1. amorphous InGaZnO4, In atom (neighbours O at 2.10, 2.14, 2.20, 2.28, 2.29 and 2.32 Å; nearest metal Zn at 3.01 Å; 3.93 Å from the defect) at an O vacancy (charge +1; the missing O was bonded to 1 In, 1 Ga and 2 Zn; nearest metals Ga at 1.9 Å, Zn at 2.3 Å, In at 2.4 Å, Zn at 2.4 Å and In at 3.6 Å): DFT-r2SCAN (remark: a learned potential made the glass; it may ionize in a larger cell; this form is never the stable one in HSE06) net s spin on the atom (in its PAW sphere) 0.003 electrons, net p spin on the atom (in its PAW sphere) 0.001 electrons, net d spin on the atom (in its PAW sphere) 0.000 electrons
2. amorphous 2:1:1 indium-gallium-zinc oxide, O atom (neighbours Ga at 1.85 Å (which has 4 O), Ga at 1.86 Å (4 O), Zn at 1.99 Å (4 O); 2.59 Å from the defect) at an O vacancy (charge +1; the missing O was bonded to 2 In and 2 Zn; nearest metals Zn at 1.9 Å, Zn at 2.0 Å, In at 2.4 Å, In at 2.5 Å and Ga at 3.3 Å): HSE06 on r2SCAN geometries (remark: a learned potential made the glass; it may ionize in a larger cell; this form is never the stable one in HSE06) net s spin on the atom (in its PAW sphere) 0.004 electrons, net p spin on the atom (in its PAW sphere) 0.020 electrons